DFT results

hybrid DFT (HSE06) predicts that BeZnSn2As4 (I-4, #82) has a calculated band gap of 1.2 eV.

DFT (r2SCAN) gives LaY2O4I (P4/mmm, #123) a calculated band gap of 2.5 eV.

hybrid DFT (HSE06) gives LaBaO2Br (I4mm, #107) a calculated band gap of 4.5 eV.

DFT (r2SCAN) predicts that In2Al3P5 (R3m, #160) (constrained to the Ga2Al3P5 lattice) has a calculated band gap of 1.3 eV.

HSE06+D3(BJ) gives C6H9N5Pd (P-1, #2) (under an applied pressure of 4 GPa) a calculated band gap of 4.4 eV.

HSEsol+SOC gives Ti3MoCo2Si3 (Amm2, #38) (+2% biaxial strain in (001), no Poisson relaxation) a calculated band gap of 0.0 eV.

sX-LDA predicts that HfMoNb (P3m1, #156) has a calculated band gap of 0.0 eV.

DFT (PBEsol) predicts that Ti3Nb3Pt2 (Pmm2, #25) has a calculated band gap of 0.0 eV.